Calculated properties

a mean-field microkinetic model on optB88-vdW//rev-vdW-DF2 (worse than guessing on published processes) predicts that three-step thermal ALD of HfN with HfCl4, H2 and NH3 pulses, in that order, on HfN(100) with mixed Hf–N termination (doses: 10 Pa for 2 s then 100 Pa for 10 s then 100 Pa for 10 s, with 5 s purges) (remark: this model missed its lab check; the model lacks some of a nitride's states, so a lack of growth may be false; no growth of HfN; that may be false, as this functional puts deposition too far uphill) has a net Hf loading per cycle at T = 100 °C of 0.00 atoms/nm², a net N loading per cycle at T = 100 °C of 0.0064 atoms/nm², a net Hf loading per cycle at T = 200 °C of 0.00 atoms/nm², a net N loading per cycle at T = 200 °C of 0.00 atoms/nm², a net Hf loading per cycle at T = 300 °C of 0.00 atoms/nm² and a net N loading per cycle at T = 300 °C of 0.00 atoms/nm².